Simulation summary

Task: estimate the r²SCAN+rVV10 result for the reaction Si-N + HCl → Si-Cl + H-N of one molecule with one Si-N bond in a-SiCN:H (39 at.% H, Si36N22C28H54) (at one 1.77 Å bond picked as typical, with the attacked Si bonded to 1 N and 3 C, and the leaving N to 3 Si at angles of 113° and 119° to the bond, with the molecule beside it, before it reacts) (remark: the glass is a bond-switching model).
Answer: distance of the departing nitrogen atom from the attacked silicon atom 1.76 Å, distance between the attacked Si and the Cl of the molecule 5.49 Å, Cl(molecule)–H(transferred) distance 1.29 Å and N(leaving)–H(transferred) distance 5.05 Å